uncovered (110) face of molybdenum, band of the antisymmetric Mo-O stretch of O bonded to C and three Mo (mixed with the skeletal bend at Mo bonded to 10 Mo and O; one mode per cell) at the reacting site before the step OMe* + H* → MeOH (earlier: MeOH dissociates at a bond to H), 1.1 nm² supercell
functional: r²SCAN+rVV10
remark: such values missed their lab check in r2SCAN+rVV10
ω_harm: 339 cm⁻¹
harmonic vibrational frequency upon H-to-D isotopic substitution: 326 cm⁻¹

(101) surface of α-cristobalite SiO2 with 4.9 Q³ silanols/nm², band of the O-H stretch of OH bonded to Hf (the highest in wavenumber of 3 such; one mode per cell) at the reacting site before the step Hf-O-H* + InMe3 → Hf-O-InMe2* + CH4 (earlier: HfCl4 binds at O-H and loses Cl as HCl, then H2O replaces the grafted group's Cl with OH, releasing HCl (three times)), 1.6 nm² supercell
functional: PBEsol
remark: such values missed their lab check in r2SCAN+rVV10
ω_harm: 3828 cm⁻¹

AlN(0001) with 0.75 ML NH2 and 0.25 ML NH3 on the top-layer Al atoms, band of the wag of NH2 bonded to Al (mixed with the torsion of NH3 bonded to Al; torsion of NH2 bonded to Al; the 4th highest in wavenumber of 4 such; 2 modes per cell), 1.0 nm² supercell
functional: rev-vdW-DF2
remark: the slab has an unscreened polarization field
intensity-weighted band center in the harmonic approximation: 559 cm⁻¹

hexagonal La2O3, Al(La)-Al(La) complex, charge 0, Ci but nearly C2h symmetry, local vibrational mode: the 3rd highest of 7
functional: r2SCAN
remark: its lab check passed, but had no case like this
harmonic vibrational wavenumber: 715 cm⁻¹

uncovered (0001) face of ruthenium, band of the scissor of CH2 bonded to C and three Ru (one mode per cell) at the reacting site before the step Et* → CH2=CH2* + H* (earlier: Et is adsorbed alone), 1.0 nm² supercell
functional: r²SCAN+rVV10
remark: such values missed their lab check in r2SCAN+rVV10
ω_harm: 1197 cm⁻¹
harmonic vibrational frequency upon H-to-D isotopic substitution: 836 cm⁻¹

2H-WS2 in P63/mmc, Cl on S's site next to interstitial H, 2H polytype, at the measured lattice, charge 0, Cs symmetry, local vibrational mode: the 4th highest of 6, mostly of atoms other than the defect's H, in a phonon gap
functional: r2SCAN
remark: its lab check passed, but had no case like this
harmonic vibrational wavenumber: 264 cm⁻¹
harmonic wavenumber with ³⁷Cl in place of ³⁵Cl at one Cl 1.85 Å from the defect's H: 259 cm⁻¹

hydroxylated m-HfO2(-111) (2.3 terminal OH and 2.3 μ-OH per nm²), band of the bend of OH bonded to two Hf (the 5th highest in wavenumber of 6 such; one mode per cell) at the reacting site after the step O-H* + TaCl5 → O-TaCl4* + HCl, 1.3 nm² supercell
functional: PBEsol
remark: such values missed their lab check in r2SCAN+rVV10; the product may have lower forms; less sure, as it couples to atoms that were held
ω_harm: 911 cm⁻¹

β-Si3N4(0001) with 6.0 NH2 and 6.0 NH per nm², band of the rock of NH2 bonded to Si (the highest in wavenumber of 3 such; one mode per cell) at the reacting site before the step N-H* + N-Hf(NH2)3* → (N)2Hf(NH2)2* + NH3 (earlier: HfCl4 binds at N-H and loses Cl as HCl, then NH3 replaces the grafted group's Cl with NH2, releasing HCl (three times)), 1.5 nm² cell
functional: r²SCAN+rVV10
remark: such values missed their lab check in r2SCAN+rVV10
ω_harm: 975 cm⁻¹
harmonic vibrational frequency upon H-to-D isotopic substitution: 752 cm⁻¹

2H-WSe2 in P63/mmc, N on Se's site next to O on Se's site, 2H polytype, at the measured lattice, charge -1, C3v symmetry, local vibrational mode: the 2nd highest of 5, 2-fold degenerate
functional: RPBE
harmonic vibrational wavenumber: 539 cm⁻¹

bare Ir(111), band of the symmetric Ir-N stretch of N bonded to two C and two Ir (mixed with the torsion of CH3 bonded to N; motion of the slab's own bonds; one mode per cell) at the reacting site after the step SiMe3* → SiMe2* + Me* (earlier: SiMe3(NMe2) dissociates at its bond to NMe2), 1.0 nm² cell
functional: PBEsol
remark: such values missed their lab check in r2SCAN+rVV10; the product may have lower forms
ω_harm: 312 cm⁻¹

ZnO, N(O)-Va(Zn) complex, charge +1, C1 symmetry, local vibrational mode: the 3rd highest of 3, in a phonon gap
functional: RPBE at r²SCAN's lattice
remark: its lab check passed, but had no case like this; the defect's name may not fit its relaxed structure
harmonic vibrational wavenumber: 343 cm⁻¹

zincblende Si0.5Ge0.5 in F-43m, P(Si)-F(i) complex, an ordered alloy, charge 0, Cs symmetry, local vibrational mode: the highest of 7, mostly of atoms other than the defect's F and P
functional: HSE06 at r²SCAN's lattice
ω_harm (64-site cell, 1 k-point): 438 cm⁻¹